Computed values

PET-OMat-S (machine-learned potential) predicts that LaP2Ru2 (space group I4/mmm) has a volume per atom of 17.8 Å³ per atom.
DFT (PBEsol) predicts that Y4Ag4SeS3Te4 (space group Pm) has a polycrystalline P-wave velocity of 3.822 km s⁻¹, an isotropic aggregate VS of 1.748 km s⁻¹ and a Debye temperature ΘD from the average sound velocity of 200.5 K.
TASK gives the (010) AlBInP3 surface (space group Imm2) (3.7-Å-thick slab) an ionization energy of 4.94 eV.
r²SCAN+D3(BJ)-ATM predicts that the (001) In2PdSc surface (space group Cmcm) (7.3-Å-thick slab) has a calculated bandgap of 0.00 eV.